Computed values

## MgBe2SeS2 (Cc), +1.2% uniaxial strain along [001]
GGA-PBEsol results
remark: without LO-TO splitting
highest optical phonon frequency at Γ: 558 cm-1

## orthorhombic Ge3Pd3TaTi2 (Amm2, No. 38)
GGA-PBEsol results
electronic density of states near the Fermi level (within about 0.2 eV): 0.504 states/eV per atom
polycrystalline shear modulus in the Voigt-Reuss-Hill approximation: 81.21 GPa
aggregate Young's modulus Y (VRH): 212.1 GPa
Poisson's ratio (Voigt–Reuss–Hill average): 0.306
isotropic aggregate VP: 5.441 km s⁻¹
polycrystalline transverse sound velocity: 2.879 km s⁻¹

## WGa2 (R-3m)
HSE results
bulk elastic modulus: 151 GPa

## Ra2YSbO6 (Fm-3m)
PET-MAD-S 1.6 (machine-learned potential) results
bulk elastic modulus: 121 GPa

## trigonal Ca3SSe2 (P-3m1, No. 164), P = 1 GPa
optPBE-vdW results
mean atomic volume: 25.0 Å3/atom

## cubic In2OY6 (Fm-3m, No. 225)
r²SCAN results
electronic density of states near the Fermi level (within about 0.2 eV): 0.930 states/eV per atom
polycrystalline shear modulus in the Voigt-Reuss-Hill approximation: 34.37 GPa
aggregate Young's modulus Y (VRH): 87.60 GPa
elastic tensor component C11: 100.0 GPa
elastic tensor component C12: 47.02 GPa
elastic tensor component C44: 40.89 GPa

## orthorhombic In2N3Sc (Imm2, No. 44)
GGA-PBEsol results
lowest zone-center optical phonon frequency (negative if imaginary): 105.0 cm-1

## cubic Au4In5Mg3 (P-43m, No. 215)
r²SCAN results
electronic density of states near the Fermi level (within about 0.4 eV): 0.356 states/eV per atom